formula	symmetry	case	functional	remark	result
In2O3 (indium oxide)	Pmma, #51	-	DFT-r2SCAN	-	frequency of the highest optical mode at Γ in the computed cell 643.0 cm^-1
In3Ga3As4Bi2	P3m1, #156	-	DFT-PBEsol	-	lowest q = 0 optical phonon frequency ν_opt (minus sign if imaginary) 18.37 cm^-1
SiSSe	Cmmm, #65	pressurized to 2 GPa	rev-vdW-DF2	-	calculated min. direct gap 1.916 eV
BaLi2SiTe3Se	Cm	-	DFT-PBEsol	-	average of the 4 shortest interatomic distances from the Li site 2.769 Å
intermetallic WMo2Cr	F-43m, #216	-	MACE-MPA-0 (machine-learned potential)	without LO-TO splitting	highest optical phonon frequency at Γ 244 cm^-1
VTaGe4	P-1	-	PBEsol+DMFT	-	largest screened d-shell local moment in the paramagnetic phase 0.208 μB; largest instantaneous d-shell moment m_inst 1.900 μB; quasiparticle mass renormalisation 1.148
HfTe4 (hafnium telluride)	P4/mcc, #124	-	DFT-r2SCAN	-	bulk modulus B 30 GPa
Ge4F4I3Br	Cm, #8	-	rVV10	doubtful	orientationally averaged effective hole mass (harmonic average) 0.987 m_e